Simulation summary

crystal  system  functional  remark  result
pair of neutral I and Re atoms in vacuum  lowest-lying state found, measured from the free-atom dissociation limit  scalar-relativistic Hartree-Fock  not checked against measurements; lacks spin-orbit coupling, which matters here  interaction potential at an internuclear distance of 1.2 Å 142.5 eV; interaction potential at an internuclear distance of 1.3 Å 97.00 eV; interaction potential at an internuclear distance of 1.4 Å 65.83 eV; interaction potential at an internuclear distance of 1.5 Å 44.14 eV; interaction potential at an internuclear distance of 1.6 Å 29.26 eV; interaction potential at an internuclear distance of 1.8 Å 12.44 eV
pair of neutral Xe and Re atoms in vacuum  lowest-lying state found, measured from the free-atom dissociation limit  scalar-relativistic MP2  not checked against measurements; lacks spin-orbit coupling, which matters here  interaction potential at an internuclear distance of 3.25 Å 0.206 eV; interaction potential at an internuclear distance of 3.5 Å 0.080 eV; interaction potential at an internuclear distance of 3.75 Å 0.012 eV